First-principles data

| Compound | Symmetry | System | Method | Remark | Result |
|---|---|---|---|---|---|
| CaCdCu4O6 | Pmm2 | +1.5% biaxial strain in the (100) plane | DFT-r2SCAN | doubtful: two programs disagree under PBEsol | shortest distance from Cu to its first shell of neighbours 1.869 Å |
| Cu3AgIn | Cm, No. 8 | - | DFT-r2SCAN | - | shortest distance from Cu to its first shell of neighbours 2.526 Å; longest distance from Cu to its first shell of neighbours 2.983 Å |
| Cu2HgSiSeTe3 | Cm, No. 8 | - | DFT-r2SCAN | - | shortest distance from Cu to its first shell of neighbours 2.428 Å; longest distance from Cu to its first shell of neighbours 2.584 Å |
| Ba2CuAgCd2S5 | Cm, No. 8 | - | DFT-HSE06 | - | shortest distance from Cu to its first shell of neighbours 2.315 Å; longest distance from Cu to its first shell of neighbours 2.323 Å |
| MgCuO2 | Cmme | +3% uniaxial strain along [010] | DFT-r2SCAN | doubtful: two programs disagree under PBEsol | shortest distance from Cu to its first shell of neighbours 1.948 Å |